Simulation summary

Task: estimate the PBEsol + Boltzmann transport with a constant mean free path result for LuOsB2 in Pnma (r2SCAN structure, axes b < a < c) (remark: the same calculation in r2SCAN missed its lab check).
Answer: 1/(e·abs(mean RH)) at 295 K 3.06 ×10²² cm⁻³ and carrier Hall mobility normalised to a mean free path of 1 nm at 295 K 0.687 cm² V⁻¹ s⁻¹

Q: What does r2SCAN + a Boltzmann size-effect model give for beta-MgPd3 in Pm-3m ((110) top surface, current in that plane and perpendicular to [001], single crystal with fully diffuse surfaces) (remark: not checked against measurements; its bulk resistivity comes from a calculation that missed its lab check)?
A: The ρ(295 K) of a square wire, w = h = 5 nm is 27.0 μΩ-cm, the ρ(295 K) of a square wire, w = h = 10 nm is 18.1 μΩ-cm and the ρ(295 K) of a square wire, w = h = 20 nm is 13.3 μΩ-cm.

Task: estimate the r2SCAN result for Cl at the Σ11 (113)[1-10] STGB in fcc Cu (1.18 solute atoms/nm²) (remark: this method missed its lab check).
Answer: minimum segregation energy over all sites, relative to the most stable bulk Cu site (negative if bound) -0.51 eV

Task: estimate the r2SCAN result for an O atom (bonded to 1 In, 1 Ga and 1 Zn; to 2 In and 1 Ga without the defect; 1.79 Å from the defect) at an O vacancy (charge +2; the missing O was bonded to 1 In, 1 Ga and 1 Zn; nearest metals Zn at 1.9 Å, In at 2.2 Å, Ga at 2.5 Å, Ga at 3.2 Å and Ga at 3.3 Å) in amorphous InGaZnO4 of low density (4.75 g/cm³) (remark: not checked against measurements; a learned potential made the glass; without the cell's charged background, about 0.2 eV higher per unit of positive charge; with the core hole its sign may differ).
Answer: O 1s XPS binding energy shift (initial-state approximation) referenced to the mean of all O sites in the defect-free film 0.52 eV and O 1s binding energy shift in the initial-state approximation, relative to the same atom without the defect 0.95 eV

Task: estimate the LC-ωPBE-D3(BJ)/SMD//B3LYP-D4 result for the aqueous cleavage of the Si-C bond of Si(OH)3-CH2SiH3 (a cluster model of SiC or SiCO) by HF with H3O⁺ (3 further explicit waters, etchant at 1 mol/L, its parts already together, dissociative path) (remark: this method missed its lab check; no saddle was found, so a constrained structure stands in for it).
Answer: Gibbs energy of the second transition state relative to the separated reactants (Si-C breaks, 25 °C) 148.9 kJ/mol

Task: estimate the PBEsol ΔSCF on r2SCAN+rVV10 geometries result for a C atom (in CO2; bonded to 2 O, and to C of the surface) of reacted CO2 (turned into C2H3O2 (with CH3 from the slab, on Si)) on Si(111) surface with each topmost Si atom capped by one CH3 (areal coverage of 0.87 per square nanometer) (remark: other products may be lower; less sure, as electrons probably drifted into a level that the hole pulls down).
Answer: C 1s BE (vs. E_vac of the adsorbate-free surface, one-point calibration to experiment) 291.90 eV

Task: estimate the DD-PBE0 on r2SCAN+rVV10 geometries result for rutile-structured TiO2 with Ti-site co-substitution of 2 Y and 1 W per 8-f.u. supercell (most stable configuration found, fully relaxed cell, orthorhombic Imm2) (remark: not checked against measurements).
Answer: theoretical E_gap 4.13 eV

Task: estimate the CCSD(T)//ωB97X-D3(BJ) result for the gas-phase dissociative electron attachment e⁻ + HfCl3I → HfCl2I + Cl⁻ (remark: not checked against measurements).
Answer: thermochemical threshold at 0 K 1.67 eV

Task: estimate the harmonic transition-state theory on optB88-vdW//rev-vdW-DF2 result for I abstraction from SiI3N(C(CH3)(NCH3))(CH3)* by the Si-terminated IrSi(011) surface (lattice constants b < a < c) to give SiI2N(C(CH3)(NCH3))(CH3)* and I* (remark: the same calculation in rev-vdW-DF2 missed its lab check on barriers; a lower, chelated state may have been missed).
Answer: log10(kf/s⁻¹) at 200 °C 11.8, log10(kf/s⁻¹) at 300 °C 11.9 and log10(kf/s⁻¹) at 400 °C 12.0

Task: estimate the DD-r2SCAN result for Sb at the Al position in α-Al2O3 (μ_tot(q = 0) = 0 μB, μ_tot(q = -1) = 1 μB).
Answer: (-/0) thermodynamic transition level above the valence band edge 7.81 eV and (-/0) thermodynamic transition level below the conduction band edge 2.34 eV

Q: What does r2SCAN+rVV10 give for monolayer 1T-PtSe2 (remark: a thin slab's edges, which may be those of its other face)?
A: The valence band maximum relative to the vacuum level is -5.95 eV and the conduction band minimum relative to the vacuum level is -4.36 eV.

Q: What does r2SCAN give for Co diffusing interstitially in TaSi2 in P6222 (remark: not checked against measurements)?
A: The Em along [100] is 2.73 eV, the Em (3D) is 2.86 eV and the highest saddle-point energy along the Co diffusion path relative to bulk Co is 4.03 eV.

Task: estimate the RPBE//r2SCAN+rVV10 result for the etch step Br2(g) → 2 Br (each on 1 Ge) (Br2 breaking its Br-Br bond) on bare p(2×2)-reconstructed Ge(100) surface (buckled dimers) (simulation box with 1.28 nm² in-plane area) (remark: not checked against measurements).
Answer: reaction energy ΔEr (product relative to isolated reactants) -2.92 eV

Q: What does scalar-relativistic CCSD(T) give for the Cl + Re system (two neutral atoms in free space) (ΔE = E_pair − ΣE_atom, lowest electronic state identified) (remark: not checked against measurements)?
A: The interatomic potential at 0.4 Å is 3440.8 eV, the interatomic potential at 0.45 Å is 2422.4 eV, the interatomic potential at 0.5 Å is 1738.2 eV, the interatomic potential at 0.6 Å is 958.0 eV, the interatomic potential at 0.7 Å is 566.8 eV and the interatomic potential at 0.8 Å is 344.8 eV.

Q: What does PBE0-D3(BJ)//ωB97X-D3(BJ) give for the F⁻ + Au channel in DEA to gaseous AuF (remark: not checked against measurements)?
A: The thermochemical threshold at 0 K is -0.33 eV.

Q: What does r2SCAN+rVV10 give for the reaction B-O + NH3 → B-NH2 + H-O of one molecule with one B-O bond in borophosphosilicate glass with three B and two P to 14 Si (modelled as Si28B6P4O75) (at one 1.36 Å bond picked as typical, with the attacked B bonded to 3 O, and the leaving O to 1 B and 1 Si at an angle of 127° to the bond, with the molecule beside it, before it reacts) (remark: the glass is a bond-switching model)?
A: The net charge on the attacked B by Bader partitioning is 2.43 e, the AIM charge on the departing oxygen atom is -1.63 e, the Bader effective charge of the N atom originating from the molecule is -1.34 e and the net atomic charge of the transferred H from Bader analysis is 0.49 e.